{"compound": "α-GeTe", "space_group": "R3m", "system": "shear strain of +5.4% between the [11-20] and [1-100] directions", "method": "r²SCAN", "mean nearest-neighbour distance [Å]": 2.779, "minimum first-shell coordination distance d_min of Te [Å]": 2.779, "longest Te bond length in the first coordination shell [Å]": 3.361}
{"compound": "Cu2CdGeSe4", "space_group": "I-42m", "system": "on the lattice of Cu2CdSnSe4", "method": "r²SCAN", "mean nearest-neighbour distance [Å]": 2.486, "⟨d⟩ from the Ge site to its 4 NNs [Å]": 2.449}